DFT results

1. Pd6AlSb2 in P-62m: r2SCAN elastic constant (C11) 221 GPa, elastic constant (C12) 120 GPa, elastic constant (C13) 134 GPa, elastic constant (C33) 138 GPa, elastic constant (C44) 57.0 GPa
2. Y4Co2Zn3 in P2/m: r2SCAN elastic constant (C44) 38.9 GPa, elastic constant (C55) 30.8 GPa, elastic constant (C66) 26.8 GPa, elastic constant (C15) 3.1 GPa, elastic constant (C25) 0.1 GPa, elastic constant (C35) -8.6 GPa